First-principles data

Ce2UP3 [P-3m1] | r²SCAN+rVV10 | magnetisation: 0.059 T | spin polarisation at Fermi level: -54 %
Li6CeU2N6 [P-3] | r²SCAN | magnetisation: 0.26 T | spin polarisation at Fermi level: 100 %